A neutral Bi vacancy (site 2 of 3) in Cu2Bi5O12 (C2/m) (38-atom cell) was studied in LDA, where its density of electronic states g(E) within roughly 0.4 eV on either side of the Fermi level equals 0.503 states/eV per atom, its cell spin magnetic moment equals 0.000 μ_B and its highest spin moment of any atom equals 0.000 μ_B.
thortveitite-type Cd2V2O7 was studied in r²SCAN, where its Debye temperature from elastic constants equals 350.6 K.
Within PBEsol, a Si-on-B substitution (Si_B) in rhombohedral KBO2 (R-3c, #167) (1 in 12) is found to have an energy of substitution of 2.82 eV.
Within r²SCAN, a Hg-on-Ag substitution (Hg_Ag) (5-fold site) in trigonal Ag2HPO4 (P3112, #151) (1 in 6) is found to have a lattice parameter along the a axis of 6.394 Å, a unit-cell parameter c of 8.268 Å, a doped-site bond distance d_avg, averaged over the 2 nearest neighbours of 2.484 Å and a per-atom volume change ΔV/V0 of 3.309 %.